DFT results

Task: estimate the r2SCAN result for Ag substituting for Cu in Ca3Cu2Al7 (space group C2/m) (1 in 6).
Answer: density of states within about 0.4 eV of the Fermi energy 0.359 states/eV per atom

Task: estimate the r2SCAN result for Li substituting for Mg in MgPt3 (space group Cmmm) (1 in 8).
Answer: density of states within about 0.4 eV of the Fermi energy 0.645 states/eV per atom